First-principles data

[Boltzmann equation in r2SCAN+U] NiPdO2 in Pmmm, No. 47, temperature: 300: average frequency-normalised phonon broadening at room temperature from r2SCAN+U Boltzmann transport calculations = 0.44 %, relative contribution of phonon coherences to the lattice thermal conductivity at room temperature (BTE, r2SCAN+U) = 0.09 %